{"compound": "RbSbF3Br", "space_group": "P-1", "system": "(010) surface, 20.4 Å film", "method": "SOGGA", "conduction band minimum below the vacuum level [eV]": 2.14}
{"compound": "BaTeSe2", "space_group": "C2/c", "system": "(001) surface, 3.6 Å film", "method": "HSE12", "conduction band minimum below the vacuum level [eV]": 2.98}
{"compound": "orthorhombic thallium nickelate (TlNiO3)", "space_group": "Pnma", "system": "(001) face, 7.8 Å thin film", "method": "HISS", "remark": "doubtful", "conduction band minimum below the vacuum level [eV]": 6.32}
{"compound": "KCO2H", "space_group": "Cmcm", "system": "(100) surface, 8.8 Å film", "method": "r²SCAN", "conduction band minimum below the vacuum level [eV]": 2.29}
{"compound": "MgPb2Se3", "space_group": "P-3m1", "system": "(10-10) surface, 3.6 Å film", "method": "GGA-PBEsol", "conduction band minimum below the vacuum level [eV]": 3.85}
{"compound": "monoclinic InAl2Sb3(010)", "space_group": "Cc", "system": "20.0 Å thin film", "method": "r2SCAN+D3(BJ)", "conduction band minimum below the vacuum level [eV]": 3.95}
{"compound": "HgSe", "space_group": "Pmmn", "system": "(001) surface, 6.4 Å film", "method": "GAM", "conduction band minimum below the vacuum level [eV]": 4.38}
{"compound": "hexagonal cadmium(II) oxide (CdO)", "space_group": "P63/mmc", "system": "(0001) face, 7.1 Å thin film", "method": "HSE12", "remark": "doubtful: this k-mesh is coarse for a metal", "conduction band minimum below the vacuum level [eV]": 4.07}
{"compound": "rhombohedral Hf3S2SeTe3", "space_group": "R3", "system": "sheet, 2 monolayers", "method": "HSEsol", "conduction band minimum below the vacuum level [eV]": 4.68}
{"compound": "monoclinic rubidium tin trichloride (RbSnCl3)", "space_group": "P21/m", "system": "(001) face, 7.8 Å thin film", "method": "r²SCAN", "conduction band minimum below the vacuum level [eV]": 1.59}
{"compound": "rhombohedral Cd4ZnSeTe4(11-20)", "space_group": "R3m", "system": "8.9 Å thin film", "method": "HSE06", "conduction band minimum below the vacuum level [eV]": 3.68}
{"compound": "cubic ReSeTe(110)", "space_group": "F-43m", "system": "9.0 Å thin film", "method": "HISS+SOC", "conduction band minimum below the vacuum level [eV]": 5.08}
{"compound": "rhombohedral FrOsF6(11-20)", "space_group": "R-3", "system": "8.1 Å thin film", "method": "HSE06", "conduction band minimum below the vacuum level [eV]": 4.79}
{"compound": "CaPb2Te3", "system": "(010) film, thickness ≈ 10 Å", "method": "GGA-PBEsol", "conduction band minimum below the vacuum level [eV]": 3.50}
{"compound": "tetragonal Zn4O3S(100)", "space_group": "I-42m", "system": "7.2 Å thin film", "method": "r²SCAN", "conduction band minimum below the vacuum level [eV]": 4.29}
{"compound": "monoclinic Rb2Na3Br5(010)", "space_group": "C2/m", "system": "6.7 Å thin film", "method": "BEEF-vdW", "conduction band minimum below the vacuum level [eV]": 2.67}
{"compound": "tetragonal TlInF3(100)", "space_group": "I4/mmm", "system": "8.6 Å thin film", "method": "vdW-DF2", "conduction band minimum below the vacuum level [eV]": 3.43}
{"compound": "VOF2", "space_group": "Imm2", "system": "sheet, 1 layer", "method": "BEEF-vdW", "conduction band minimum below the vacuum level [eV]": 6.10}
{"compound": "BeZn2Se2Te", "space_group": "P3m1", "system": "(11-20) surface, 6.0 Å film", "method": "HSE12s", "conduction band minimum below the vacuum level [eV]": 3.55}
{"compound": "orthorhombic GaAlAsSb(010)", "space_group": "Pmm2", "system": "14.6 Å thin film", "method": "GGA-PBEsol", "conduction band minimum below the vacuum level [eV]": 4.31}
{"compound": "beta-strontium cyanamide(10-10)", "space_group": "R-3m", "system": "4.6 Å thin film", "method": "r²SCAN", "conduction band minimum below the vacuum level [eV]": 2.12}
{"compound": "orthorhombic tellurium (Te)", "space_group": "P212121", "system": "(010) face, 4.2 Å thin film", "method": "GGA-PBEsol", "conduction band minimum below the vacuum level [eV]": 4.37, "experiment": "Te (P3121): electron affinity 4.6 eV"}
{"compound": "tetragonal MgZn3O4(100)", "space_group": "I4/mmm", "system": "6.4 Å thin film", "method": "r²SCAN", "conduction band minimum below the vacuum level [eV]": 3.30}
{"compound": "VPt3S2Se6", "system": "Rh substituting for Pt (site 3 of 3) in a sheet, 11.1% Rh", "method": "HISS", "remark": "doubtful", "conduction band minimum below the vacuum level [eV]": 5.71}
{"compound": "Ag2InBS4", "space_group": "I-4", "system": "(100) surface, 8.3 Å film", "method": "HISS", "conduction band minimum below the vacuum level [eV]": 3.63}
{"compound": "monoclinic CsRbSb2S4(100)", "space_group": "C2", "system": "19.7 Å thin film", "method": "r²SCAN", "conduction band minimum below the vacuum level [eV]": 2.58}
{"compound": "monoclinic CsPdBr3(110)", "space_group": "C2/c", "system": "12.7 Å thin film", "method": "r²SCAN", "conduction band minimum below the vacuum level [eV]": 4.08}
{"compound": "orthorhombic zinc telluride (ZnTe)", "space_group": "Pmmn", "system": "(010) face, 13.2 Å thin film", "method": "HSEsol", "conduction band minimum below the vacuum level [eV]": 3.22, "experiment": "ZnTe (F-43m): electron affinity 3.5 eV (approximate value)"}
{"compound": "Ga5P4Sb", "space_group": "Cm", "system": "(010) surface, 7.9 Å film", "method": "HSE06", "conduction band minimum below the vacuum level [eV]": 3.86}
{"compound": "In3P2Sb", "space_group": "Cmc21", "system": "(110) surface, 12.7 Å film", "method": "HSE06", "conduction band minimum below the vacuum level [eV]": 3.80}
{"compound": "Cs2NaTiF6", "space_group": "Fm-3m", "system": "(110) surface, 12.3 Å film", "method": "r²SCAN", "conduction band minimum below the vacuum level [eV]": 2.20}
{"compound": "ScBi2SbSe6", "system": "sheet", "method": "HSE06", "remark": "doubtful", "conduction band minimum below the vacuum level [eV]": 4.74}